At the BEEF-vdW level, the (001) surface of IrPtGe2 in P21/m (12.4 Å film) shows a WF of 4.67 eV.
At the HSE level, a freestanding sheet of WSnS2Se2 in Cm, No. 8 (thickness of 2 layers) (remark: doubtful) shows a WF of 5.97 eV.
At the HSE level, TaNbC2 (001) in I4_1/amd, No. 141 (film thickness 4.4 Å) (remark: doubtful) shows a WF of 3.12 eV.
According to GGA-PBEsol, ScV4Ru5 (110) in P4/mmm, No. 123 (film thickness 8.5 Å) has a WF of 4.56 eV.
According to HSE, Sc6IrCo5 (010) in Cmmm, No. 65 (film thickness 19.7 Å) has a WF of 3.89 eV.
According to TM, PdAl4Si (110) in I4_1/amd, No. 141 (film thickness 4.2 Å) has a WF of 4.47 eV.
According to r²SCAN, CaNi4Si2 (101) in I4/mcm, No. 140 (film thickness 12.7 Å) has a WF of 3.77 eV.
At the r²SCAN level, AlB2 (10-11) in P6/mmm, No. 191 (film thickness 18.3 Å) (remark: doubtful) shows a WF of 4.32 eV.
At the HSE level, IrGe2 (110) in Fm-3m, No. 225 (film thickness 4.2 Å) (remark: doubtful) shows a WF of 4.75 eV.
According to r²SCAN, a (001) film of CaIn2Ir4Ge4 (about 13 Å thick (on the ordered crystal's own axes), with Pb for the outermost Ge) has a WF of 4.30 eV.
According to MS-PBEl, CaNi4Si6 (001) in I-42m, No. 121 (film thickness 12.6 Å) has a WF of 4.15 eV.
At the GGA-PBEsol level, a (100) slab of HfMo2Ga2 (around 10 Å in thickness, indices relative to the ordered structure's axes, outermost Ga exchanged for Al) shows a WF of 4.42 eV.
According to HSE, TiCoNi2Al2 (010) in Cmmm, No. 65 (film thickness 18.6 Å) has a WF of 4.96 eV.
According to GGA-PBEsol, As substituting for Te in a sheet of MoSeTe (1 in 12) (remark: doubtful) has a WF of 4.97 eV.
At the EV93 level, CaYZn4 (100) in Immm, No. 71 (film thickness 8.8 Å) shows a WF of 3.22 eV.
At the HSE level, Au3In2Bi2 (110) in C2/m, No. 12 (film thickness 12.2 Å) (remark: doubtful: the cells may differ in a second way, such as a distortion that only some of them made, so their differences needn't come from the stated change) shows a WF of 4.06 eV.
According to r²SCAN, Cs2Ni3Te4 (110) in Fmmm, No. 69 (film thickness 5.7 Å) has a WF of 2.81 eV.
At the r²SCAN+rVV10 level, cubic Pt3Al (311) (film thickness 3.5 Å) (remark: doubtful: the cells may differ in a second way, such as a distortion that only some of them made, so their differences needn't come from the stated change) shows a WF of 5.20 eV.
According to GGA-PBEsol, Ti3V2N4 (001) in C2/m, No. 12 (film thickness 12.4 Å) has a WF of 3.82 eV.
At the r²SCAN+rVV10 level, Sc4ZrCu5 (101) in P4/mmm, No. 123 (film thickness 12.6 Å) shows a WF of 3.68 eV.
At the r²SCAN+rVV10 level, CoNi2Zn (10-10) in R-3m, No. 166 (film thickness 5.8 Å) shows a WF of 4.63 eV.
At the HISS level, a neutral vacancy on the titanium sublattice (V_Ti) in a sheet of ZrTi3Te8 (supercell size: 36 atoms) (remark: doubtful: this k-mesh is coarse for a metal) shows a WF of 5.71 eV.
According to r²SCAN, MgHfZn (100) in P4/nmm, No. 129 (film thickness 6.4 Å) has a WF of 3.53 eV.
At the DFT-LDA level, Sc2Zn (100) in I4/mmm, No. 139 (film thickness 4.9 Å) shows a WF of 2.76 eV.
At the WC level, Al2GeS (110) in I-42d, No. 122 (film thickness 5.9 Å) shows a WF of 4.91 eV.
At the BEEF-vdW level, the (110) surface of Pd4NiAl5 in P4/mmm (6.3 Å film) shows a WF of 4.89 eV.
According to SG4, a (100) slab of BaPdSn3 (slab thickness of about 10 Å) has a WF of 3.68 eV.
According to GGA-PBEsol, TiNb5 (100) in Cmmm, No. 65 (film thickness 6.9 Å) has a WF of 4.67 eV.
According to GAM, a (001) slab of ZrAgAl (around 11 Å in thickness, indices relative to the ordered structure's axes, outermost Ag exchanged for Au) has a WF of 3.86 eV.
At the vdW-DF3-opt2 level, ScNiP (010) in Pnma, No. 62 (film thickness 3.7 Å) shows a WF of 3.80 eV.
According to GGA-PBEsol, Ti4AuC2As (11-20) in P-6m2, No. 187 (film thickness 7.7 Å) has a WF of 3.88 eV.
At the GGA-PBEsol level, Pd4Au3Sn (100) in I4/mmm, No. 139 (film thickness 6.3 Å) shows a WF of 5.04 eV.